r²SCAN gives Y₃AgZn₃Si₂ (#189) a formation energy of -0.63 eV per atom. r²SCAN gives BAl₃P₃Sb (#25) a formation energy of -0.26 eV per atom. r²SCAN+rVV10 predicts that BaSrPdGa (#160) (remark: doubtful: it includes the strain energy of another functional's geometry) has a formation energy of -0.54 eV per atom. GGA-PBEsol predicts that Zn3HgS4 (Amm2) has a formation energy of -0.61 eV per atom.